We ran r²SCAN+rVV10 on a surface Ru atom (bonded to O and 9 Ru, and to Mo of the adsorbate; 1.2 Å below the adsorbate-free surface's top heavy atom) beside intact adsorbed Mo(NMe2)4 on Ru(0001), with a quarter layer of O in hcp hollows (2×2) (coverage 0.99 per nm²) (remark: partly dissociated, with a bond stretched by over 18%) and found that its r(Ru-O) is 2.04 Å, its shortest Ru–Ru bond length is 2.57 Å, its Ru-Ru bond length (max) is 2.83 Å and its bond length between surface Ru and adsorbate Mo is 2.48 Å.